Computed values

compound	space group	functional	result
Ba2LaCu4O8	Cmmm	r²SCAN	energy of formation -1.87 eV per atom
Gd(SeO3)Cl	Pnma	r²SCAN	volume 19.2 Å³ per atom
Cu2MgSiTe4	I-42m	r²SCAN+rVV10	density 5.23 g/cm³; energy above competing phases 25 meV/atom; cohesive energy 3.43 eV/atom
ScV2Ga4	I4/mmm	r²SCAN	net moment 0.00 μB per atom